{"compound": "a Ge dangling bond (backed by three Si) near the interface of SiO2 on relaxed Si0.75Ge0.25(001)", "system": "0.5 Å into the Si0.75Ge0.25 from interface 2, total charge 0, reaction: Ge• + H2O → Ge-OH + H", "method": "RPBE + transition-state theory with a kT/h prefactor", "remark": "one path at one site in one model; the released atom ends up bonded, not free; an end point may not be fully relaxed; the products have a lower arrangement; not checked against measurements", "base-10 logarithm of the reverse rate constant (s⁻¹) including zero-point energy at 125 °C": 7.7, "base-10 logarithm of the reverse rate constant (s⁻¹) including zero-point energy at 400 °C": 10.1}
{"compound": "regular arsenic-arsenic bond near the interface of Al2O3 with the arsenic-terminated (001) face of GaAs", "system": "1.5 Å into the GaAs from interface 2, the lower As-terminated (001) face of GaAs against Al2O3, total charge +1, reaction: among the atoms of As-H-As, a step that breaks As-H, As-As and O-Al and forms As-As, As-Al and O-H", "method": "HISS + transition-state theory with a kT/h prefactor", "remark": "one path at one site in one model; a more direct path may be much lower; an end point may not be fully relaxed; more than one step, with one saddle converged; the products have a lower arrangement; not checked against measurements", "base-10 logarithm of the reverse rate constant (s⁻¹) including zero-point energy at 125 °C": 7.2, "base-10 logarithm of the reverse rate constant (s⁻¹) including zero-point energy at 400 °C": 9.8}